First-principles data

Ta3O2 (Aem2) was studied in r2SCAN, where its mean Bader charge on tantalum atoms equals 0.88 e and its mean Bader charge on oxygen atoms equals -1.32 e. VNiZn₂ intermetallic (P4mm, tetragonal) was studied in r2SCAN, where its mean Bader charge on vanadium atoms equals 0.77 e, its mean Bader charge on nickel atoms equals -0.57 e and its mean Bader charge on zinc atoms equals -0.10 e.